Simulation summary

- monoclinic SiSe2 (silicon diselenide) (P2_1/c), conduction-band electrons: HSE06 with spin–orbit coupling Seebeck coefficient at 900 K (doping 1e+18 per cm³) -710 μV/K, Seebeck coefficient at 900 K (doping 1e+19 per cm³) -512 μV/K, Seebeck coefficient at 900 K (doping 1e+20 per cm³) -315 μV/K, Seebeck coefficient at 900 K (doping 1e+21 per cm³) -128 μV/K
- monoclinic AgCrP2Se6 (C2): r²SCAN+rVV10 volume 23.3 Å³ per atom
- tetragonal PtGaTaO6 (P4_2nm): DFT (r2SCAN) (remark: signs depend on the cell's orientation) electrons' part of the Pockels coefficient (r33) 0.03 pm/V, electrons' part of the Pockels coefficient (r13) 0.84 pm/V, electrons' part of the Pockels coefficient (r51) 0.72 pm/V
- hexagonal Ti4AuInN2 (P-6m2): DFT (r2SCAN) plasma energy 3.3 eV, root mean square Fermi speed 0.33 ×10⁶ m/s, states of both spins at Fermi level 0.53 per eV per atom, electron phonon coupling lambda 0.38, transport electron phonon coupling 0.39, phonon energy below which half of the transport coupling lies 29 meV